DFT results

compound & space group & functional & remark & bulk modulus [GPa] \\
\hline
Ta5VCrGa & Pmm2, #25 & MACE-MPA-0 (machine-learned potential) & - & 149 \\
Zr2PtGe & P2_1/m, #11 & MACE-MPA-0 (machine-learned potential) & - & 129 \\
MgLa2Zn & P4/mmm, #123 & MACE-MPA-0 (machine-learned potential) & - & 39 \\
TiVIn & I4mm, #107 & PET-OMat-S (machine-learned potential) & - & 103 \\
SrTl2O2 & R-3m, #166 & rev-vdW-DF2 & doubtful: it relaxed to a cell whose proportions differ from the given one's by over 8% & 36 \\
CaIrRu & Imma & DFT (r2SCAN) & - & 166 \\
Al2Ga4P5As & P1, #1 & DFT (r2SCAN) & - & 86 \\
RbLiH2Br2Cl2 & C2, #5 & PET-MAD-S 1.6 (machine-learned potential) & - & 12 \\
Sr3Au2Sn4 & C2/m, #12 & MACE-MPA-0 (machine-learned potential) & - & 40 \\
Ta6Cr5Mn & Immm, #71 & SevenNet-0 (machine-learned potential) & - & 244 \\
Y4Ge2N & I4/mmm, #139 & DFT-PBEsol & - & 89 \\
TiAgIn & C2/m, #12 & DFT-PBEsol & - & 107 \\